DFT-r2SCAN gives Ga replacing Ge in ordered V2Ge0.5Si0.5N (space group P-6m2) (on 1 of 4 sublattice sites) a density of states within about 0.4 eV of the Fermi level of 0.733 states/eV per atom.
DFT (LDA) predicts that the (100) surface of NaAuO2 (space group Cmcm) (9.0 Å film) has an ionization potential of 4.9 eV.
DFT-r2SCAN gives Sr4RuO6 (space group R-3c) a net magnetic moment of 0.2 μB per atom.
PBEsol+DMFT gives Y2ScRh3 (space group P4/mmm) a largest lasting moment of a d shell in the paramagnet of 0.070 μB, a largest instantaneous moment of a d shell of 1.182 μB and a mass enhancement of the quasiparticles of 1.082.
PET-OMAD-S (machine-learned potential) gives Al replacing Sn (site 1 of 3) in Bi2Sn3As6 (space group Cm) (on 1 of 9 sublattice sites) a substitution energy of 0.0 eV.
DFT-HSE06 predicts that ordered ScGa2Al0.5In0.5O6 (space group C2) (remark: doubtful: it includes the strain energy of another functional's geometry) has an energy of mixing from ScGa2AlO6 and ScGa2InO6 in the C2/c structure of 17.52 meV/atom.
DFT-r2SCAN predicts that the (100) surface of SrCa2Cu9 (space group C2/m) (8.4 Å film) (remark: doubtful: the k-mesh, or the interpolation on it, may be too coarse) has a density of states within about 0.2 eV of the Fermi level of 0.375 states/eV per atom.
DFT-HSE06 gives the Zr2Sn (001) surface (space group Pnma) (9.1 Å thin film) (remark: doubtful: it includes the strain energy of another functional's geometry) a surface energy of 1.8 J/m².
DFT-r2SCAN gives ordered Mg0.5Cd0.5TiN2 (space group Pc) a mean electron effective mass of 1.33 electron masses.
vdW-DF-C09 gives BaPb3O4 (space group Pm) a hole mass (harmonic mean over directions) of 0.965 m_e.
DFT-HSE06 gives Y3AlSe2 (space group Immm) a calculated band gap of 0.0 eV.
r2SCAN+D3(BJ) predicts that the Zr4NbPd3 (110) surface (space group P4/mmm) (7.2 Å thin film) has a work function of 4.0 eV.
DFT-PBEsol predicts that the AgPbSeF (100) surface (space group P4/nmm) (4.1 Å thin film) has an ionization potential of 4.7 eV.
HSEsol gives the In5Sn (10-10) surface (space group R32) (9.9 Å thin film) a calculated band gap of 0.0 eV.
DFT-HSE06 predicts that the SrCaPtAu (110) surface (space group F-43m) (5.1 Å thin film) (remark: doubtful) has a work function of 2.4 eV.
DFT-r2SCAN predicts that Cd replacing Ta (6-fold site) in Ta3B2 (space group P4/mbm) (on 1 of 24 sublattice sites) has a lattice constant a of 6.186 Å, a lattice constant c of 3.308 Å, a mean distance from the doped site to its 6 nearest neighbours of 2.555 Å and a change in volume per atom of 0.772 %.
DFT-PBEsol gives the Ti2MoSb (110) surface (space group P4/mmm) (7.2 Å thin film) a surface energy of 1.5 J/m².
DFT-PBEsol gives W replacing Cr (site 3 of 3) in Ba5Cr5O14 (space group P-3m1) (on 1 of 5 sublattice sites) (remark: not the ground state) a net spin moment of the cell of 10 μB and a largest spin moment on one atom of 2.409 μB.
DFT-PBEsol predicts that a neutral O vacancy (4-fold site) in FeBiO4 (space group Cmmm) (24-atom cell) has a density of states within about 0.4 eV of the Fermi level of 0.434 states/eV per atom, a spin polarisation near the Fermi level of -50.20 % and a largest spin moment on one atom of 2.581 μB.
DFT-r2SCAN gives ordered Fe3Sn0.5Si0.5 (space group P4/mmm) (remark: doubtful: it relaxed to a cell whose proportions differ from the given one's by over 8%) a density of states within about 0.4 eV of the Fermi level of 0.591 states/eV per atom, a spin polarisation near the Fermi level of -41.71 % and a largest spin moment on one atom of 2.740 μB.
optB88-vdW predicts that the Li5NBr2 (010) surface (space group Immm) (9.0 Å thin film) has an ionization potential of 3.2 eV.
DFT-HSE06 gives Au3VSe4 (space group P-43m) a calculated band gap of 1.3 eV.
DFT-PBEsol gives a neutral Se vacancy in manganese selenide (space group I-4m2) (periodic cell with 32 atoms) a mean outward shift of the defect site's first shell of neighbours of -0.579 Å and a largest shift of a host atom of 0.583 Å.
DFT-PBEsol gives the ScTi2N3 (010) surface (space group Immm) (4.3 Å thin film) a density of states within about 0.2 eV of the Fermi level of 0.473 states/eV per atom.
PET-OMat-S (machine-learned potential) gives ordered RbCl0.8I0.2 (space group I4/mmm) a lowest optical phonon at the zone centre (negative if imaginary) of 19.85 cm⁻¹.
PBEsol+DMFT predicts that Si replacing Ge in CoAlGe (space group P4/nmm) (on 1 of 8 sublattice sites) has a largest lasting moment of a d shell in the paramagnet of 0.264 μB and a largest instantaneous moment of a d shell of 1.352 μB.
MGGAC gives the antifluorite magnesium germanide (110) surface (6.7 Å thin film) an electron affinity of 3.8 eV.
DFT-r2SCAN gives a thin film exposing the (110) face of Ta5Nb4Pt (~9 Å thick ({110} of the parent cubic lattice)) a work function of 4.7 eV.
DFT-r2SCAN predicts that the (110) surface of Zr8N2O3 (space group C2/m) (5.5 Å film) has a density of states within about 0.2 eV of the Fermi level of 0.777 states/eV per atom.
DFT-PBEsol gives a neutral Ag vacancy in Ag2PO4 (space group I4/mmm) (28-atom cell, from the pure elements) a formation energy of 0.5 eV.
MACE-MPA-0+D3(BJ) (machine-learned potential) predicts that Lu5ScIrO12 (space group P1) has a volume of 12 Å³ per atom.
DFT-PBEsol predicts that the trititanium aluminide (100) surface (space group I4/mmm) (7.9 Å thin film) has a density of states within about 0.2 eV of the Fermi level of 1.305 states/eV per atom.